When L12 Ni3Ge (Pm-3m) (+2.4% uniaxial strain along [111], other dimensions held) is calculated with MACE-MPA-0 (machine-learned potential), the strain-induced change in total energy is 6.309 meV per atom and the tension-positive uniaxial stress is 7.136 GPa.
When antiperovskite MgCNi3 ((001) biaxial strain, ε = -2.4%) is calculated with PET-OMat-S (machine-learned potential), the strain-induced change in total energy is 15.47 meV per atom and the average in-plane stress (tensile positive) is -9.871 GPa.
We ran r2SCAN on rock-salt MgS (Fm-3m) (-1.5% uniaxial strain along [110]) and found that its strain-induced change in total energy is 1.797 meV per atom and its tension-positive uniaxial stress is -2.226 GPa.
When nickeline (NiAs) (P63/mmc) (-1% biaxial strain in the (11-20) plane) is calculated with PET-OMat-S (machine-learned potential), the strain-induced change in total energy is 1.591 meV per atom and the average in-plane stress (tensile positive) is -1.786 GPa.